## Rh(CH$_{2}$CHCH$_{2}$)$_{3}$(a) → Rh(CH$_{2}$CHCH$_{2}$)$_{2}$(a) + CH$_{2}$CHCH$_{2}$(a) on the rhodium (211) surface
rev-vdW-DF2 results
remark: it probably has a faster way to split; DFT didn't follow the whole path
TS Rh···C distance (bond cleavage): 2.16 angstrom
modulus of the imaginary harmonic frequency of the transition structure on a rigid slab: 91 cm-1
net Bader charge of the adsorbate at the transition state: -0.28 e
ΔZPE‡ (forward): 0.00 eV